Calculated properties

When HfMo2N3 (P-3m1) is calculated with SCAN, the density of states within about 0.4 eV of the Fermi level is 0.353 states/eV per atom.
We ran PBE on HfW5CN5 (P3m1) and found that its density of states within about 0.4 eV of the Fermi level is 0.373 states/eV per atom.
When tongbaite (Cr₃C₂) is calculated with LDA, the density of states within about 0.4 eV of the Fermi level is 0.722 states/eV per atom.
When Hf₂WTaO₈ (#65) (-2% equibiaxial strain in (001)) is calculated with PBE (remark: doubtful), the density of states within about 0.4 eV of the Fermi level is 0.520 states/eV per atom.
When CoAg (R-3m) (spins alternating (10-11) planes) is calculated with WC, the density of states within about 0.4 eV of the Fermi level is 1.541 states/eV per atom, the largest spin moment on one atom is 1.564 μB and the energy relative to the ferromagnetic start is 182.9 meV per Co atom.
We ran r2SCAN+SOC on Li₄GaBSb₂ (#166) (at p = 3 GPa) and found that its density of states within about 0.4 eV of the Fermi level is 0.199 states/eV per atom.
When ordered TiS₀.₂₅Se₁.₇₅ (#156) is calculated with rev-vdW-DF2, the density of states within about 0.4 eV of the Fermi level is 0.325 states/eV per atom.
When Mo₄InSe₈ (#216) is calculated with PBEsol (remark: doubtful: the average over energy may be far from the value at the Fermi level itself, and can even change the other way), the density of states within about 0.4 eV of the Fermi level is 0.384 states/eV per atom and the spin polarisation near the Fermi level is -20.60 %.
When LiFe₆Ga₄ (#166) (-1.5% equibiaxial strain in (0001)) is calculated with PBEsol, the density of states within about 0.4 eV of the Fermi level is 0.567 states/eV per atom, the spin polarisation near the Fermi level is -28.18 %, the largest spin moment on one atom is 1.938 μB and the mean in-plane stress, positive in tension is -6.295 GPa.
We ran PBEsol on Ge₅Sn₇ (#25) and found that its density of states within about 0.4 eV of the Fermi level is 0.110 states/eV per atom.
When Pt₃Ni₅Ge₃Si₅ (#6) (+1% equibiaxial strain in (001)) is calculated with PBEsol, the density of states within about 0.4 eV of the Fermi level is 0.298 states/eV per atom, the energy relative to the unstrained cell is 2.057 meV/atom and the mean in-plane stress, positive in tension is 2.504 GPa.
We ran LDA on TaMo₃S₈ (#187) (+4.5% (0001) biaxial strain, out-of-plane dimension fixed) and found that its density of states within about 0.4 eV of the Fermi level is 0.203 states/eV per atom.
We ran PBE on ZrTiH2 (Pm) (-1.5% biaxial strain in the (001) plane) and found that its density of states within about 0.4 eV of the Fermi level is 0.628 states/eV per atom, its energy relative to the unstrained cell is 3.550 meV/atom and its mean in-plane stress, positive in tension is -3.051 GPa.
We ran PBE+rVV10L on VZr (#221) (+2.4% [001] uniaxial strain, lateral dimensions fixed) and found that its density of states within about 0.4 eV of the Fermi level is 1.121 states/eV per atom, its largest spin moment on one atom is 1.989 μB, its energy relative to the unstrained cell is 4.556 meV/atom and its uniaxial stress, positive in tension is 3.311 GPa.
We ran r²SCAN on Ir₅Ni₃Ge₄ (#25) and found that its density of states within about 0.4 eV of the Fermi level is 0.543 states/eV per atom.
When B2 AuZn is calculated with vdW-DF-cx, the density of states within about 0.4 eV of the Fermi level is 0.223 states/eV per atom.